| Crystal | Symmetry | Case | Theory | Remark | Result |
|---|---|---|---|---|---|
| CuPtNb | - | (11-20)-oriented film, ~9 Å thick | DFT (LDA) | - | N(E) within ~0.2 eV of EF 0.918 states/eV per atom |
| VMgI4 | P2/m, No. 10 | 2D form, 2 ML | DFT (LDA) | - | largest local magnetic moment (spin contribution) 2.495 μ_B |
| TlF3 | Pnma, No. 62 | (010)-oriented surface, 3.5 Å thin film | PET-MAD-S 1.6 (machine-learned potential) | - | surface energy γ 0.3 J m⁻² |
| CoPt2 | I41/amd | (001) surface, 17.2 Å film | DFT-HSE06 | - | E_vac − EF 5.0 eV |
| GaRhLi2 | F-43m, No. 216 | neutral Li vacancy (next to 4 Ga and 4 Li), 32 atoms/cell | PBEsol+DMFT | - | largest persistent d-electron local moment in the paramagnet 0.048 μ_B; maximum instantaneous local moment of a d shell 1.110 μ_B |
| NiCo2Y3 | P4/mmm, No. 123 | - | PET-OMat-S (machine-learned potential) | - | compression modulus 85 GPa |
| CrCoPt2 | I4/mmm | (100) surface, 5.6 Å film | DFT-r2SCAN | not the ground state | E_vac − EF 4.9 eV |
| TaCl4 | C2/m, No. 12 | - | HSE12 | - | calculated widest gap in the density of states around EF 2.499 eV; calculated HOMO-LUMO energy gap ΔEHL 2.499 eV |
| KMoPO5Cl | P4/nmm | (100) surface, 9.7 Å film | DFT (LDA) | - | ionization energy 4.9 eV |
| Hg3CdTe4 | R3m, No. 160 | (11-20)-oriented surface, 11.5 Å thin film | HISS | - | ionization energy 5.6 eV |
| Mg3PtAu2 | P4/mmm | (101) surface, 9.1 Å film | DFT-HSE06 | - | E_vac − EF 3.8 eV |
| Pt2SrSi | P6_222, No. 180 | - | DFT-PBEsol | - | V/N 20 Å³/atom |